r2SCAN run on β-silicon nitride, interstitial Zn, charge state +2 (remark: rough, as an atom is too loosely held to be harmonic) finished: smallest eigenvalue of the on-site force-constant matrix of Zn = 1.3 eV/Å², on-site force constant of Zn along the intermediate principal axis = 7.4 eV/Å², largest eigenvalue of the on-site force-constant matrix of Zn = 7.4 eV/Å²
PBEsol run on 3C-silicon carbide [F4̄3m], Zn-on-Si substitution, charge state -2 finished: onsite force constant Φii of the zinc atom along any direction = 12.6 eV/Å²